First-principles data

Within SevenNet-l3i5 (machine-learned potential), hexagonal NbW2AlC2 (P63/mmc) is found to have a softest optical mode frequency at q = 0 (negative if unstable) of 38.93 cm-1.
Within HISS, cubic Ru2FeAl (Fm-3m) (+0.8% biaxial strain in the (110) plane) (remark: not the ground state) is found to have a DOS near E_F (about ±0.2 eV) of 0.502 states/eV per atom, a spin polarization near the Fermi level of -1.49 % and a maximum site-projected spin moment of 3.492 μB.